Calculated properties

When vacancy-mediated Bi diffusion in cubic TiN (Fm-3m) (Ti-site substitutional–vacancy pair, vacancy also on the Ti site) is calculated with PBEsol on r²SCAN geometries (remark: not checked against measurements), the solute-vacancy binding energy (positive if they attract) is 0.50 eV.
When the N_O–Zr_Hf complex in orthorhombic HfO2 (Pca21) (charge 0, spin 1/2, on the O site with 3 Hf at a mean 2.10 Å, about C1 symmetry, nucleus: O with 1 Zr at 2.04 Å and 2 Hf at 2.13 to 2.16 Å, 2.68 Å from the atom with the most spin) is calculated with HSE06 (remark: the electron may be partly the host's own), the net p spin on the atom (in its PAW sphere) is 0.034 electrons.
When orthorhombic La3Rh4Ge4 (Immm) (crystal structure from r²SCAN, cell edges a, b, c in order of increasing length) is calculated with r2SCAN, the product ρλ of resistivity and mean free path (constant mean free path, along a) is 16.7 ×10⁻¹⁶ Ω m², the product ρλ of resistivity and mean free path (constant mean free path, along b) is 20.5 ×10⁻¹⁶ Ω m², the product ρλ of resistivity and mean free path (constant mean free path, along c) is 49.2 ×10⁻¹⁶ Ω m² and the product ρλ of resistivity and mean free path (constant mean free path, from the conductivity's mean over directions) is 23.2 ×10⁻¹⁶ Ω m².
When an H atom (of a hydroxyl; nearest O at 0.976 and 1.76 Å; its O has Zn at 1.95 Å (which has 3 O), Zn at 2.00 Å (4 O), Zn at 2.22 Å (5 O)) at interstitial H (charge -1; as a hydroxyl; nearest metals Zn at 2.4 Å, Ga at 2.4 Å, Zn at 2.5 Å, Zn at 2.6 Å and Ga at 2.6 Å) in amorphous 1:3:6 indium-gallium-zinc oxide is calculated with LAK on r²SCAN geometries (remark: such values missed their lab check, which had only other elements; a learned potential made the glass; metals trap two of the electrons, and in HSE06 such forms are almost never as stable as charge +1; includes a lasting rearrangement of the glass), the quadrupole coupling C_Q of ²H is 0.251 MHz and the field-gradient asymmetry η is 0.02.
We ran r²SCAN+rVV10 on the reaction O-H* + GeBr4 → O-GeBr3* + HBr (first ligand exchange) on hydroxylated α-Al2O3(0001) surface with 15.3 nm⁻² of bridging OH (computational cell spanning 1.37 nm^2) and found that its highest occupied level of the slab (before the step, relative to vacuum) is -5.57 eV, its lowest unoccupied level of the slab (before the step, relative to vacuum) is -0.60 eV, its highest occupied level of the slab (after the step, with any gaseous product gone, relative to vacuum) is -6.10 eV and its lowest unoccupied level of the slab (after the step, with any gaseous product gone, relative to vacuum) is -3.30 eV.
When gaseous Co(SiCl3)(CO)2 (name: dicarbonyl(trichlorosilyl)cobalt) is calculated with G0W0@ωB97X-D3(BJ)//ωB97X-D3(BJ) (remark: not checked against measurements; a ground state's spin is unsure), the binding energy of occupied level 31 (counted from the highest, with levels of like energy grouped) is 17.3 eV, the binding energy of occupied level 32 (counted from the highest, with levels of like energy grouped) is 20.1 eV, the binding energy of occupied level 33 (counted from the highest, with levels of like energy grouped) is 24.7 eV, the binding energy of occupied level 34 (counted from the highest, with levels of like energy grouped) is 25.6 eV and the binding energy of occupied level 35 (counted from the highest, with levels of like energy grouped) is 36.3 eV.
When the reaction SiCl4 → SiCl3* + Cl* (dissociative adsorption) on bare Co(0001) (0.84 nm² cell) is calculated with rev-vdW-DF2//r²SCAN+rVV10 (remark: r2SCAN+rVV10 missed its lab check on barriers), the activation barrier (from the adsorbed state) is 0.47 eV, the transition-state energy (relative to the separated reactants) is 0.06 eV and the overall barrier (largest rise from any state to a later one) is 0.47 eV.
We ran TASK on an O dangling bond, one Si back-bond, near the SiO2/Si(111) interface (4.2 Å into the a-SiO2 from interface 1) (remark: one site in one model; one charge is only metastable; the defect moves or rebonds away from this site; a nearby site is lower; a lower state of another sort isn't counted; its rebonding leaves an atom further out short of a bond; the same calculation in HSE06 missed its lab check) and found that its transition level above valence band of Si (0/-1) is 1.99 eV.